DFT results

Task: estimate the DFT-r2SCAN result for monoclinic GaZnAgSe3 [Cm].
Answer: crystal density 5.493 g cm⁻³, average nearest-neighbour interatomic distance 2.446 Å, length of lattice vector a 13.56 Å, lattice constant b 4.008 Å, c-axis lattice parameter 5.928 Å and cell angle beta (conventional cell) 115.8 °

Q: What does r2SCAN+SOC give for tetragonal Tl2SCl4IBr [I4mm] (at the lattice parameters of Cs2SCl4IBr)?
A: The calculated minimum vertical band gap is 1.663 eV.